## rutile GeO₂:Zr (P42/mnm) with Zr_Ge on 4.17% of Ge sites, 1.5×10²¹ cm⁻³, neutral dopants arranged periodically, fixed undoped r2SCAN cell, without spin-orbit interaction
HSE06 on r2SCAN geometries results
remark: not checked against measurements
mean energy of the second-lowest Zr d level in the conduction band above the valence band edge: 6.46 eV
E − EV at the bottom of the second-lowest Zr d conduction-band level: 6.33 eV
upper edge of the second-lowest Zr d resonance in the conduction band relative to the VBM: 6.53 eV
electron filling of the second-lowest Zr d-derived level in the conduction band: 0.0 %
Zr weight of the second-lowest Zr d level in the CB: 57 %